First-principles data

## monoclinic HfO2 (P21/c), indium on the hafnium site neighboring an oxygen-site vacancy, charge +2, spin 1/2, on the O site with 3 Hf at a mean 2.08 Å, about C1 symmetry, nucleus: Hf with 7 O at 2.03 to 2.23 Å, 2.19 Å from the atom with the most spin
HSE06 hybrid DFT results
remark: the isotropic part lacks core polarization
isotropic hyperfine coupling constant of ¹⁷⁷Hf: -13.5 MHz
axial hyperfine constant b of hafnium-177 with A∥ = a + 2b: 0.32 MHz